compound & symmetry & theory & elastic constant C44 [GPa] & Poisson's ratio (Hill average) & longitudinal speed of sound in a polycrystal [km/s] & transverse speed of sound in a polycrystal [km/s] & elastic Debye temperature [K] \\
\hline
FeAuNi2 & R-3m & SevenNet-0 (machine-learned potential) & 15.92 & 0.411 & 3.916 & 1.526 & 214.6 \\